Simulation summary

compound, system, theory, remark, ⁶⁷Zn NMR quadrupolar coupling parameter C_Q [MHz], asymmetry parameter of the nuclear quadrupole interaction
melt-quenched amorphous InGaZnO4 (quench rate 270 K/ps), "Zn atom (bonded to 5 O; to 4 O without the defect; 3.50 Å from the defect) at an O vacancy holding two H (charge 0; as two H on metals; the missing O was bonded to 1 In, 1 Ga and 2 Zn; nearest metals Ga at 1.9 Å, Zn at 2.1 Å, Zn at 3.1 Å, In at 3.3 Å and In at 3.4 Å)", r2SCAN, such values missed their lab check; a learned potential made the glass; includes a lasting rearrangement of the glass, -26.6, 0.55